Calculated properties

| Compound | Symmetry | System | Theory | Remark | Result |
|---|---|---|---|---|---|
| Li4MoCrO8 | Amm2 | -2.4% uniaxial strain along [010], other dimensions held | DFT (PBEsol) | doubtful | electron effective mass m* 4.87 m₀ |
| GeZnO2 | R-3m | - | MACE-MPA-0 (machine-learned potential) | - | formation enthalpy -1.04 eV/atom |